Computed values

With r²SCAN, we obtain for Y_In in ordered In₀.₂₅Al₀.₇₅As in P4̄3m (ordered phase of the alloy) a closest yttrium–arsenic distance, charge state 0 of 2.74 Å and an Y off-site displacement, q = 0 of 0.02 Å.